Computed values

When Br$_{3}$LiSn (space group #161) is calculated with PBEsol, of the electrons alone, at long wavelengths, the refractive index (RI) is 2.227 and the optical anisotropy Δn is 0.031.
We ran r2SCAN+rVV10 on Ca5As3 (space group P63/mcm) and found that its computed bandgap energy is 0.00 eV.
We ran r2SCAN+rVV10 on AuLiTe (space group #186) and found that its net magnetic moment μ is 0.00 μB per atom.
We ran r2SCAN meta-GGA on beta-NaFeO2-type zinc germanium nitride and found that its total (electronic + ionic) dielectric constant is 10.0.
When BaH$_{2}$Se$_{2}$ (space group #15) is calculated with r2SCAN+rVV10, the formation enthalpy is -0.90 eV per atom.
When CuGe$_{6}$La$_{2}$ (space group #38) is calculated with r2SCAN meta-GGA, the mean atomic volume is 21.5 Å³ per atom.
We ran r2SCAN meta-GGA on Cu$_{2}$FeP$_{2}$ (space group #12) and found that its mean atomic volume is 13.8 Å³ per atom.
When AcAgSb$_{2}$ (space group #44) is calculated with r2SCAN meta-GGA, the mean atomic volume is 28.9 Å³ per atom.
We ran r2SCAN meta-GGA on inverse spinel magnesium orthostannate (space group #74) and found that its net magnetic moment μ is 0.00 μB per atom.
When H$_{6}$OsZn$_{2}$ (space group #225) is calculated with r2SCAN+rVV10, the density ρ is 7.98 g/cc, the signed distance to the hull of all other phases (positive above) is 53 meV per atom and the cohesive energy of the solid is 2.85 eV per atom.
We ran HSE06 hybrid DFT on F$_{6}$Ge$_{2}$TeZr (space group #38) and found that its computed bandgap energy is 2.57 eV.
We ran DFT (PBEsol) on Cu$_{2}$Sr$_{2}$Tl (space group #166) and found that its net magnetic moment μ is 0.00 μB per atom.